formula	system	method	remark	energy of formation from 4 perovskite CaSnO3 plus 1 rock-salt CaO [meV per formula unit]
RP-phase Ca5Sn4O13	under stress-free conditions	HSE06 on r2SCAN+rVV10 geometries	not checked against measurements	62.3